Simulation summary

hexagonal ordered CuSe0.5Te0.5 (#187), under uniaxial strain of +1.6% in the [0001] direction / DFT (PBEsol) / DOS near E_F (about ±0.2 eV) 0.546 states/eV per atom / mean Fermi velocity ⟨v_F⟩ 6.742 10⁵ m/s / ΔE vs. the undeformed cell 0.964 meV per atom / longitudinal stress in uniaxial tension (+) or compression (−) 0.945 GPa
WMo4As3P2 (Cm), -2% biaxial strain in the (010) plane / DFT (PBE) / DOS near E_F (about ±0.2 eV) 0.455 states/eV per atom / ΔE vs. the undeformed cell 15.90 meV per atom / mean in-plane stress (negative in compression) -7.986 GPa
hexagonal chromium phosphide CrP (#194) / DFT (r2SCAN) / DOS near E_F (about ±0.2 eV) 0.545 states/eV per atom / mean Fermi velocity ⟨v_F⟩ 3.865 10⁵ m/s
orthorhombic Cd5Al3 intermetallic (#38), -1.5% equibiaxial strain in (001) / optB86b-vdW (remark: doubtful: the cells may differ in a second way, such as a distortion that only some of them made, so their differences needn't come from the stated change) / DOS near E_F (about ±0.2 eV) 0.355 states/eV per atom
hexagonal MgBi intermetallic (#187), -1% equibiaxial strain in (0001) / DFT (PBEsol) / DOS near E_F (about ±0.2 eV) 0.522 states/eV per atom / mean Fermi velocity ⟨v_F⟩ 10.31 10⁵ m/s / ΔE vs. the undeformed cell 0.910 meV per atom / mean in-plane stress (negative in compression) -0.462 GPa
Ga2Ta3 (P4/mbm), on the lattice of Be2Ta3 / DFT-LDA / DOS near E_F (about ±0.2 eV) 0.284 states/eV per atom
hexagonal Ti (#191) / DFT (PBEsol) (remark: doubtful: the average over energy may be far from the value at the Fermi level itself, and can even change the other way) / DOS near E_F (about ±0.2 eV) 0.997 states/eV per atom
cubic GdScFe4 intermetallic (#216), at 3 GPa / DFT (PBEsol) (remark: not the ground state) / DOS near E_F (about ±0.2 eV) 0.953 states/eV per atom / spin polarization ratio near the Fermi energy -7.30 % / largest local magnetic moment (spin contribution) 6.649 Bohr magnetons
monoclinic ordered PbGe0.5Si2.5 (#8), -3% [010] uniaxial strain, lateral dimensions fixed / DFT (r2SCAN) / DOS near E_F (about ±0.2 eV) 0.069 states/eV per atom / ΔE vs. the undeformed cell 9.717 meV per atom / longitudinal stress in uniaxial tension (+) or compression (−) -4.186 GPa
Ag2Cu3InSn2 (Pm), -1% biaxial strain in the (100) plane / vdW-DF-cx / DOS near E_F (about ±0.2 eV) 0.343 states/eV per atom
hexagonal Ti3In2Ga3 intermetallic (#187) / DFT (PBEsol) / DOS near E_F (about ±0.2 eV) 0.726 states/eV per atom
orthorhombic tungsten vanadium oxide WVO4 (#65), under uniaxial strain of -0.5% in the [010] direction / DFT (PBE) / DOS near E_F (about ±0.2 eV) 0.447 states/eV per atom / spin polarization ratio near the Fermi energy 59.04 % / largest local magnetic moment (spin contribution) 1.673 Bohr magnetons / ΔE vs. the undeformed cell 0.402 meV per atom / longitudinal stress in uniaxial tension (+) or compression (−) -1.961 GPa
tetragonal ordered Mo0.5W0.5S3 (#99) / DFT (PBE) (remark: doubtful) / DOS near E_F (about ±0.2 eV) 0.255 states/eV per atom
trigonal vanadium carbide V2C (#164), constrained to the Nb2C lattice / DFT (PBE) / DOS near E_F (about ±0.2 eV) 0.864 states/eV per atom / mean Fermi velocity ⟨v_F⟩ 1.822 10⁵ m/s
monoclinic PdNiGeSi (#6), +1.5% equibiaxial strain in (001) / DFT (PBE) / DOS near E_F (about ±0.2 eV) 0.254 states/eV per atom / ΔE vs. the undeformed cell 3.836 meV per atom / mean in-plane stress (negative in compression) 2.695 GPa
LiC6 (P6/mmm), +3% biaxial strain in the (0001) plane / GFN1-xTB (tight binding) / DOS near E_F (about ±0.2 eV) 0.207 states/eV per atom / ΔE vs. the undeformed cell 51.14 meV per atom / mean in-plane stress (negative in compression) 30.09 GPa